First-principles data

1. Sr4RhAg2 (space group C2/m): r2SCAN interband ε2 (0.5 eV) 48, interband ε2 (0.75 eV) 32, interband ε2 (1 eV) 25, interband ε2 (1.25 eV) 22, interband ε2 (1.5 eV) 15, interband ε2 (2 eV) 9.9
2. AlOs2V2 (space group I4/mmm, tetragonal): r2SCAN interband ε2 (0.5 eV) 5.9, interband ε2 (0.75 eV) 12, interband ε2 (1 eV) 14, interband ε2 (1.25 eV) 13, interband ε2 (1.5 eV) 16, interband ε2 (2 eV) 27
3. Au8Zn2Sn (space group C2/m): r2SCAN interband ε2 (3 eV) 8.8, interband ε2 (5 eV) 4.6
4. Al7Ir5Ca6 (space group P63/mcm, hexagonal): r2SCAN interband ε2 (3 eV) 13, interband ε2 (5 eV) 6.3
5. Ga3Au2Ba (space group C2/m, monoclinic): r2SCAN interband ε2 (3 eV) 11, interband ε2 (5 eV) 5.2
6. Hf3TiC4 (space group Pm-3m): r2SCAN interband ε2 (0.5 eV) 28, interband ε2 (0.75 eV) 32, interband ε2 (1 eV) 26, interband ε2 (1.25 eV) 20, interband ε2 (1.5 eV) 17, interband ε2 (2 eV) 15
7. InAg2Gd (space group Fm-3m, cubic): r2SCAN interband ε2 (3 eV) 13, interband ε2 (5 eV) 7.3
8. Sc5PTe4 (space group R-3m, rhombohedral): r2SCAN interband ε2 (0.5 eV) 41, interband ε2 (0.75 eV) 16, interband ε2 (1 eV) 6.4, interband ε2 (1.25 eV) 4.5, interband ε2 (1.5 eV) 3.9, interband ε2 (2 eV) 3.8
9. SnCdAsP (space group R3m, rhombohedral): r²SCAN+rVV10 interband ε2 (0.5 eV) 3.8, interband ε2 (0.75 eV) 2.5, interband ε2 (1 eV) 3.4, interband ε2 (1.25 eV) 5.2, interband ε2 (1.5 eV) 6.0, interband ε2 (2 eV) 7.6
10. ZnNi4Th2Si3 (space group P-4m2, tetragonal): r2SCAN interband ε2 (3 eV) 13, interband ε2 (5 eV) 12
11. Dy2B4C (space group Immm, orthorhombic): r2SCAN interband ε2 (0.5 eV) 18, interband ε2 (0.75 eV) 19, interband ε2 (1 eV) 22, interband ε2 (1.25 eV) 20, interband ε2 (1.5 eV) 17, interband ε2 (2 eV) 11
12. Cu2Bi2SrO4Te2 (space group I4/mmm, tetragonal): r²SCAN+rVV10 interband ε2 (3 eV) 2.3, interband ε2 (5 eV) 9.0